Calculated properties

According to r2SCAN+rVV10, InAgTeS (space group Cc) has a closest In–S contact distance of 2.50 Å, a closest Ag–S contact distance of 2.52 Å and a closest In–Te contact distance of 2.78 Å.
According to r2SCAN + SOC, holes in InSbO4 (space group P21/c) has a thermoelectric power at 900 K and a carrier density of 1e+18 cm⁻³ of 741 uV/K, a thermoelectric power at 900 K and a carrier density of 1e+19 cm⁻³ of 543 uV/K, a thermoelectric power at 900 K and a carrier density of 1e+20 cm⁻³ of 347 uV/K and a thermoelectric power at 900 K and a carrier density of 1e+21 cm⁻³ of 171 uV/K.
According to DFT-r2SCAN, LaSc3S6 (space group P21/m) (at 600 K) has a phononic part of the thermal conductivity for heat flow along the crystallographic a axis of 1.1 W/mK, a LTC along the b-axis of 2.3 W/mK and a κL,c of 1.6 W/mK.
At the DFT-r2SCAN level, K2S2O7 (space group C2/c) shows a static εr of 5.8.
At the r2SCAN + SOC level, free carriers (electrons) in Cd2HgSe3 (space group Cc) (remark: The undoped crystal's own electrons and holes change the coefficient by 10 μV/K or more up to 10¹⁸ per cm³ at 900 K, and the second set's often at heavier doping and lower temperature too. Those values hang on the gap, and on giving electrons and holes the same relaxation time. r2SCAN usually makes a gap too narrow. HSE06 gives these bands a gap of 0.81 eV) shows a thermoelectric power at room temperature and a carrier density of 1e+18 cm⁻³ of -138 uV/K and a thermoelectric power at room temperature and a carrier density of 1e+19 cm⁻³ of -46 uV/K.
At the r2SCAN+rVV10 level, Ge2Te3 (space group P-31m) (remark: without LO-TO splitting) shows a highest Γ-point phonon frequency of 271 cm⁻¹.
At the HSE06 + SOC level, electrons in K2SiO2(NH2)2 (space group P21/c) shows a (PF/τ)_max (300 K) of 2.9 ×10¹⁰ W/(m K² s), a (PF/τ)_max (600 K) of 8.0 ×10¹⁰ W/(m K² s) and a (PF/τ)_max (900 K) of 15 ×10¹⁰ W/(m K² s).
According to r2SCAN+rVV10, GaNaCl4 (space group P212121) has an enthalpy of formation of -1.69 eV per atom.
At the r2SCAN+rVV10 level, BaSb (space group P-6m2) shows a Ba RMS displacement per axis at 298 K of 0.115 Å and a Sb RMS displacement per axis at 298 K of 0.117 Å.
According to DFT-r2SCAN, ordered ZnSiAs0.5P1.5 (space group C2) (T/K = 600) has a median mean free path of heat carriers of 190 nm, a median heat-carrier speed of 3.5 km s⁻¹ and a median relaxation time τ of the heat carriers of 48 ps.
At the r2SCAN and r2SCAN+rVV10 level, Rb6OBr4 (space group R-3c) shows a static εr of 5.4.
At the r2SCAN+U level, aeschynite-type WCrYO6 (remark: without LO-TO splitting) shows a highest Γ-point phonon frequency of 887 cm⁻¹.